First-principles data

We ran DFT-r2SCAN on Fe3Se4 (space group C2/m) and found that its shortest Fe–Se bond length is 2.45 Å.

We ran DFT-HSE06 on the (001) surface plane of nickel(II) selenate (space group Cmcm) (top layer half a plane of Ni, then O, from the bulk band edges) and found that its E_vac − E_CBM is 3.3 eV.

We ran DFT-HSE06 on W interstitial migration in rutile titanium(IV) oxide (space group P42/mnm) (charge state +6) and found that its migration barrier within the (0 0 1) plane is 1.38 eV.

We ran DFT-HSE06 on the (11-20) surface of cinnabar-type HgSe (space group P3221) (ending in Hg over 2 Se and 2 Hg, from the bulk band edges) and found that its VBM depth below vacuum is 5.8 eV. Experiment gives HgSe (F-43m) an ionisation energy of 5.8 eV (photoelectric threshold).